{"formula": "MoRh5Ga4", "sg": "#123", "xc": "r2SCAN", "mean atoms-in-molecules (AIM) charge on Mo [e]": 0.77, "mean atoms-in-molecules (AIM) charge on Rh [e]": -0.68, "mean atoms-in-molecules (AIM) charge on Ga [e]": 0.66}
{"formula": "La3Rh4Si4", "sg": "#217", "xc": "r2SCAN", "mean atoms-in-molecules (AIM) charge on La [e]": 1.48, "mean atoms-in-molecules (AIM) charge on Rh [e]": -1.14, "mean atoms-in-molecules (AIM) charge on Si [e]": 0.04}
{"formula": "Ag6Zn5In", "sg": "#65", "xc": "r2SCAN", "mean atoms-in-molecules (AIM) charge on Ag [e]": -0.29, "mean atoms-in-molecules (AIM) charge on Zn [e]": 0.28, "mean atoms-in-molecules (AIM) charge on In [e]": 0.34}
{"formula": "SrCuF5", "sg": "#15", "xc": "r2SCAN", "mean atoms-in-molecules (AIM) charge on Sr [e]": 1.75, "mean atoms-in-molecules (AIM) charge on Cu [e]": 1.78, "mean atoms-in-molecules (AIM) charge on F [e]": -0.71}
{"formula": "Rb2RuF8", "sg": "#12", "xc": "r2SCAN", "mean atoms-in-molecules (AIM) charge on Rb [e]": 0.94, "mean atoms-in-molecules (AIM) charge on Ru [e]": 2.55, "mean atoms-in-molecules (AIM) charge on F [e]": -0.55}
{"formula": "CaNiRuGe2", "sg": "I-4m2", "xc": "r2SCAN", "mean atoms-in-molecules (AIM) charge on Ca [e]": 1.41, "mean atoms-in-molecules (AIM) charge on Ni [e]": -0.21, "mean atoms-in-molecules (AIM) charge on Ru [e]": -0.56, "mean atoms-in-molecules (AIM) charge on Ge [e]": -0.32}
{"formula": "MnPdIrO6", "sg": "#163", "xc": "r2SCAN+U", "mean atoms-in-molecules (AIM) charge on Mn [e]": 1.79, "mean atoms-in-molecules (AIM) charge on Pd [e]": 1.52, "mean atoms-in-molecules (AIM) charge on Ir [e]": 2.16, "mean atoms-in-molecules (AIM) charge on O [e]": -0.91}
{"formula": "RbMgAuSe2", "sg": "#67", "xc": "r2SCAN+rVV10", "mean atoms-in-molecules (AIM) charge on Rb [e]": 0.83, "mean atoms-in-molecules (AIM) charge on Mg [e]": 1.65, "mean atoms-in-molecules (AIM) charge on Au [e]": -0.16, "mean atoms-in-molecules (AIM) charge on Se [e]": -1.16}
{"formula": "BaAg2SnTe3Se", "sg": "#1", "xc": "r2SCAN+rVV10", "mean atoms-in-molecules (AIM) charge on Ag [e]": 0.17, "mean atoms-in-molecules (AIM) charge on Ba [e]": 1.46, "mean atoms-in-molecules (AIM) charge on Sn [e]": 0.92, "mean atoms-in-molecules (AIM) charge on Te [e]": -0.63, "mean atoms-in-molecules (AIM) charge on Se [e]": -0.84}
{"formula": "MgIrIn", "sg": "#131", "xc": "r2SCAN", "mean atoms-in-molecules (AIM) charge on Mg [e]": 1.57, "mean atoms-in-molecules (AIM) charge on Ir [e]": -1.87, "mean atoms-in-molecules (AIM) charge on In [e]": 0.30}
{"formula": "Rb2Cu2CrS4", "sg": "#132", "xc": "r2SCAN", "mean atoms-in-molecules (AIM) charge on Rb [e]": 0.82, "mean atoms-in-molecules (AIM) charge on Cu [e]": 0.52, "mean atoms-in-molecules (AIM) charge on Cr [e]": 1.30, "mean atoms-in-molecules (AIM) charge on S [e]": -1.00}
{"formula": "K2Ti4O9", "sg": "C2/m", "xc": "r2SCAN", "mean atoms-in-molecules (AIM) charge on K [e]": 0.87, "mean atoms-in-molecules (AIM) charge on Ti [e]": 2.30, "mean atoms-in-molecules (AIM) charge on O [e]": -1.22}
{"formula": "K2BaThS4", "sg": "P2/m", "xc": "r2SCAN+rVV10", "mean atoms-in-molecules (AIM) charge on K [e]": 0.81, "mean atoms-in-molecules (AIM) charge on Ba [e]": 1.45, "mean atoms-in-molecules (AIM) charge on Th [e]": 2.37, "mean atoms-in-molecules (AIM) charge on S [e]": -1.36}
{"formula": "CaScAs", "sg": "P4/nmm", "xc": "r2SCAN", "mean atoms-in-molecules (AIM) charge on Ca [e]": 1.35, "mean atoms-in-molecules (AIM) charge on Sc [e]": 0.78, "mean atoms-in-molecules (AIM) charge on As [e]": -2.13}
{"formula": "RhSi3P3", "sg": "#4", "xc": "r2SCAN", "mean atoms-in-molecules (AIM) charge on Rh [e]": -0.62, "mean atoms-in-molecules (AIM) charge on Si [e]": 1.59, "mean atoms-in-molecules (AIM) charge on P [e]": -1.38}
{"formula": "LiAg2Ge", "sg": "#225", "xc": "r2SCAN", "mean atoms-in-molecules (AIM) charge on Li [e]": 0.87, "mean atoms-in-molecules (AIM) charge on Ag [e]": -0.30, "mean atoms-in-molecules (AIM) charge on Ge [e]": -0.26}
{"formula": "C9H15F6N3O3PRe", "sg": "#4", "xc": "r2SCAN+rVV10", "mean atoms-in-molecules (AIM) charge on N [e]": -1.11, "mean atoms-in-molecules (AIM) charge on H [e]": 0.14, "mean atoms-in-molecules (AIM) charge on Re [e]": 1.52, "mean atoms-in-molecules (AIM) charge on C [e]": 0.48, "mean atoms-in-molecules (AIM) charge on P [e]": 4.00, "mean atoms-in-molecules (AIM) charge on O [e]": -1.22}
{"formula": "CsScCl3", "sg": "#194", "xc": "r2SCAN+rVV10", "mean atoms-in-molecules (AIM) charge on Cs [e]": 0.88, "mean atoms-in-molecules (AIM) charge on Sc [e]": 1.54, "mean atoms-in-molecules (AIM) charge on Cl [e]": -0.81}
{"formula": "Na4NiPoO6", "sg": "P-1", "xc": "r2SCAN+U", "mean atoms-in-molecules (AIM) charge on Na [e]": 0.87, "mean atoms-in-molecules (AIM) charge on Ni [e]": 1.30, "mean atoms-in-molecules (AIM) charge on Po [e]": 2.89, "mean atoms-in-molecules (AIM) charge on O [e]": -1.27}
{"formula": "defect chalcopyrite CdIn2Te4", "sg": "I-4", "xc": "r2SCAN+rVV10", "mean atoms-in-molecules (AIM) charge on Cd [e]": 0.57, "mean atoms-in-molecules (AIM) charge on In [e]": 0.81, "mean atoms-in-molecules (AIM) charge on Te [e]": -0.55}
{"formula": "MgTa2Rh3Sb3", "sg": "#9", "xc": "r2SCAN", "mean atoms-in-molecules (AIM) charge on Mg [e]": 1.63, "mean atoms-in-molecules (AIM) charge on Ta [e]": 1.44, "mean atoms-in-molecules (AIM) charge on Rh [e]": -1.31, "mean atoms-in-molecules (AIM) charge on Sb [e]": -0.20}
{"formula": "FrCdAuS2", "sg": "#67", "xc": "r2SCAN+rVV10", "mean atoms-in-molecules (AIM) charge on Fr [e]": 0.83, "mean atoms-in-molecules (AIM) charge on Cd [e]": 0.88, "mean atoms-in-molecules (AIM) charge on Au [e]": 0.01, "mean atoms-in-molecules (AIM) charge on S [e]": -0.86}
{"formula": "Fe5Ga3", "sg": "#65", "xc": "r2SCAN", "mean atoms-in-molecules (AIM) charge on Fe [e]": 0.08, "mean atoms-in-molecules (AIM) charge on Ga [e]": -0.14}
{"formula": "C10H8CdCl4N2", "sg": "#14", "xc": "r2SCAN+rVV10", "mean atoms-in-molecules (AIM) charge on N [e]": -1.33, "mean atoms-in-molecules (AIM) charge on H [e]": 0.11, "mean atoms-in-molecules (AIM) charge on Cd [e]": 1.23, "mean atoms-in-molecules (AIM) charge on C [e]": 0.23, "mean atoms-in-molecules (AIM) charge on Cl [e]": -0.45}
{"formula": "Ba6Ag3Ge5", "sg": "#8", "xc": "r2SCAN", "mean atoms-in-molecules (AIM) charge on Ba [e]": 1.18, "mean atoms-in-molecules (AIM) charge on Ag [e]": -0.52, "mean atoms-in-molecules (AIM) charge on Ge [e]": -1.11}
{"formula": "ordered YSb0.25As0.5P0.25", "sg": "#10", "xc": "r2SCAN+rVV10", "mean atoms-in-molecules (AIM) charge on Y [e]": 1.81, "mean atoms-in-molecules (AIM) charge on Sb [e]": -1.68, "mean atoms-in-molecules (AIM) charge on As [e]": -1.82, "mean atoms-in-molecules (AIM) charge on P [e]": -1.89}
{"formula": "InGa2Sn", "sg": "#63", "xc": "r2SCAN", "mean atoms-in-molecules (AIM) charge on In [e]": 0.26, "mean atoms-in-molecules (AIM) charge on Ga [e]": -0.11, "mean atoms-in-molecules (AIM) charge on Sn [e]": -0.05}
{"formula": "K2U2ZrSe6", "sg": "#12", "xc": "r2SCAN+rVV10", "mean atoms-in-molecules (AIM) charge on K [e]": 0.81, "mean atoms-in-molecules (AIM) charge on U [e]": 1.85, "mean atoms-in-molecules (AIM) charge on Zr [e]": 1.96, "mean atoms-in-molecules (AIM) charge on Se [e]": -1.22}
{"formula": "ZnRu2(NH3)6Br7", "sg": "#11", "xc": "r2SCAN+rVV10", "mean atoms-in-molecules (AIM) charge on Zn [e]": 1.02, "mean atoms-in-molecules (AIM) charge on Ru [e]": 1.01, "mean atoms-in-molecules (AIM) charge on N [e]": -1.11, "mean atoms-in-molecules (AIM) charge on H [e]": 0.43, "mean atoms-in-molecules (AIM) charge on Br [e]": -0.58}
{"formula": "Ta5Ga2Sn", "sg": "#140", "xc": "r2SCAN", "mean atoms-in-molecules (AIM) charge on Ta [e]": 0.63, "mean atoms-in-molecules (AIM) charge on Ga [e]": -1.01, "mean atoms-in-molecules (AIM) charge on Sn [e]": -1.12}
{"formula": "KTl2OsCl8", "sg": "P2/m", "xc": "r2SCAN+rVV10", "mean atoms-in-molecules (AIM) charge on K [e]": 0.88, "mean atoms-in-molecules (AIM) charge on Tl [e]": 0.79, "mean atoms-in-molecules (AIM) charge on Os [e]": 1.63, "mean atoms-in-molecules (AIM) charge on Cl [e]": -0.51}
{"formula": "Mn3Te2Se2", "sg": "#12", "xc": "r2SCAN", "mean atoms-in-molecules (AIM) charge on Mn [e]": 1.06, "mean atoms-in-molecules (AIM) charge on Te [e]": -0.65, "mean atoms-in-molecules (AIM) charge on Se [e]": -0.94}